{"formula": "Cr2CN", "sg": "R-3m, #166", "case": "ferromagnetic (11-20) sheets with alternating magnetization", "xc": "AM05", "DOS near EF (about ±0.2 eV) [states/eV per atom]": 1.000, "largest local magnetic moment (spin contribution) [μ_B]": 1.397}